Computed values

## an extra Ni atom in silicon-rich hydrogenated amorphous silicon nitride (SiN:H) with 13% H, charge +2, Fermi level at mid-gap, mean over cells' lowest sites
HSE06 on r²SCAN geometries results
remark: not checked against measurements; the glass is a bond-switching model; the glass settled further in some cells
solution energy (against a free Ni atom): -0.61 eV